Q: What does rev-vdW-DF2 with HSE06 band edges give for Cr in an interstitial position (Cr(i)) in Ge4SeS3 (space group P-1, #2) (ordered alloy, chemical potentials referenced to the elemental phases) (remark: a lower state may be missing; not checked against measurements)?
A: The defect formation energy E^f for a mid-gap Fermi level is 1.48 eV and the ground-state defect charge for EF − EV = Eg/2 is 0.00 e.